Simulation summary

The N-Mg pair (N_O–Mg_Al) in alpha-aluminum oxide (charge 0, spin 1, about C1 symmetry, nucleus: Al with 5 O at 1.84 to 1.97 Å and 1 N at 1.91 Å, 1.91 Å from the atom with the most spin) was studied in DD-PBE0 on HSE06 geometries (remark: the isotropic part lacks core polarization), where its ²⁷Al isotropic hyperfine coupling constant equals -20.3 MHz and its ²⁷Al dipolar hyperfine coupling b (A_∥ = a_iso + 2b) equals 1.40 MHz. Si on Al's site next to Ti on Al's site in wurtzite AlN in P63mc (charge 0, spin 1, about C1 symmetry, nucleus: Al with 4 N at 1.83 to 1.97 Å, 3.14 Å from the atom with the most spin) was studied in r2SCAN on HSE06 geometries (remark: the isotropic part lacks core polarization), where its ²⁷Al isotropic hyperfine coupling constant equals 8.64 MHz and its ²⁷Al dipolar hyperfine coupling b (A_∥ = a_iso + 2b) equals 0.64 MHz.